Calculated properties

- Na3B7O12 [I-43d]: r²SCAN+U ΔSCF Eu²⁺ Stokes shift 0.25 eV
- hexagonal Na3BO3 [P63/m]: r²SCAN+U ΔSCF Eu²⁺ Stokes shift 0.71 eV